At the r2SCAN level, substitutional N_O in the TaN(001)-electrode/a-HfO2/TaN(001)-electrode stack (N = 8.0×10¹³ cm⁻², 2.1 Å from the electrode's outermost plane at interface 1, site with 3 Hf and 1 Ta bonds) (remark: one site in one model; only its sign was checked against measurements) shows a change in the barrier to electrons at the gate electrode (positive when the effective work function goes up) of 0.12 eV.
According to LAK, a W vacancy in a stack of orthorhombic Hf0.5Zr0.5O2 between W(001) electrodes (at interface 1, in the electrode monolayer next to the oxide, with 2 Hf–defect and 8 W–defect bonds, 7.5×10¹³ cm⁻²) (remark: one site in one model; the defect moves or rebonds away from this site; only its sign was checked against measurements) has a change in the barrier to electrons at the gate electrode (positive when the effective work function goes up) of 0.27 eV.
According to HSE06, a Mo vacancy in a stack of amorphous Al2O3 between Mo(110) electrodes with 6.2 more O per nm² (depth in electrode 4.4 Å (from interface 1), coordination 14 Mo, sheet density 8.9×10¹³ cm⁻²) (remark: one site in one model; only its sign was checked against measurements) has a change in the barrier to electrons at the gate electrode (positive when the effective work function goes up) of 0.01 eV.
At the LAK level, Cl on O's site in a stack of monoclinic HfO2(010) between W(110) electrodes (N = 9.4×10¹³ cm⁻², 1.9 Å from the electrode's outermost plane at interface 1, site with 1 Hf and 2 W bonds) (remark: one site in one model; includes another atom's leaving its site; only its sign was checked against measurements) shows a change in the barrier to electrons at the gate electrode (positive when the effective work function goes up) of 0.05 eV.
According to r2SCAN, oxygen vacancy defect in an amorphous ZrO2 capacitor with top and bottom Pt(111) electrodes (N = 9.9×10¹³ cm⁻², 2.1 Å from the electrode's outermost plane at interface 2, site with 1 Pt and 3 Zr bonds) (remark: one site in one model; includes a wider rearrangement of the stack; only its sign was checked against measurements) has a change in the barrier to electrons at the gate electrode (positive when the effective work function goes up) of -0.15 eV.
At the HSE06 level, interstitial H in a stack of orthorhombic Hf0.5Zr0.5O2 between TiN(111) electrodes with 5.6 more O per nm² (2.2 Å from the electrode's outer plane at interface 2, 6.3×10¹³ per cm²) (remark: one site in one model; run without spin; only its sign was checked against measurements) shows a change in the barrier to electrons at the gate electrode (positive when the effective work function goes up) of 0.11 eV.
According to r2SCAN, interstitial O in a stack of amorphous HfO2 between TiN(001) electrodes (1.9 Å from the electrode's outer plane at interface 2, 8.6×10¹³ per cm²) (remark: one site in one model; the defect moves or rebonds away from this site; includes a wider rearrangement of the stack; only its sign was checked against measurements) has a change in the barrier to electrons at the gate electrode (positive when the effective work function goes up) of 0.49 eV.
According to LAK, the Cl_O substitutional defect in the TiN(001)/m-ZrO2(010)/TiN(001) heterostructure with 5.5 O/nm² in excess (N = 9.2×10¹³ cm⁻², 2.1 Å from the electrode's outermost plane at interface 1, site with 1 Ti and 2 Zr bonds) (remark: one site in one model; only its sign was checked against measurements) has a change in the barrier to electrons at the gate electrode (positive when the effective work function goes up) of -0.07 eV.
According to PBEsol, oxygen interstitial in a TaN(001)/amorphous Al2O3/TaN(001) sandwich with 4.8 additional oxygen atoms per nm² (3.3 Å deep in the electrode from interface 1, areal density 8.0×10¹³ cm⁻²) (remark: one site in one model; only its sign was checked against measurements) has a change in the barrier to electrons at the gate electrode (positive when the effective work function goes up) of -0.01 eV.
According to HSE06, interstitial fluorine in an amorphous SiO2 stack between TiN(001) electrodes, enriched by 1.7 O per nm² (2.0 angstrom from the electrode's outer atomic plane at interface no. 1, 8.6×10¹³ per square centimetre) (remark: one site in one model; only its sign was checked against measurements) has a change in the barrier to electrons at the gate electrode (positive when the effective work function goes up) of 0.29 eV.
According to HSE06, an O vacancy in a stack of amorphous HfO2 and amorphous SiO2 between TiN(001) electrodes with 1.7 more O per nm² (4.1 Å from the electrode's outer plane at interface 2 (with the amorphous SiO2), in the amorphous SiO2, at a site bonded to 2 Si, 8.6×10¹³ per cm²) (remark: one site in one model; only its sign was checked against measurements) has a change in the barrier to electrons at the gate electrode (positive when the effective work function goes up) of 0.11 eV.
At the LAK level, interstitial H in a heterostructure of monoclinic HfO2(010) between Mo(110) electrodes (1.2 angstrom from the electrode's outer atomic plane at interface no. 1, 9.4×10¹³ per square centimetre) (remark: one site in one model; only its sign was checked against measurements) shows a change in the barrier to electrons at the gate electrode (positive when the effective work function goes up) of 0.00 eV.